formula  space group  case  functional  average distance from Te to its 3 nearest neighbors [angstrom]  average distance from Se to its 3 nearest neighbors [angstrom]
ordered Sn0.5Ge0.5Te0.5Se0.5  Cm, monoclinic  2 + 2 superlattice  PBE  3.032  2.742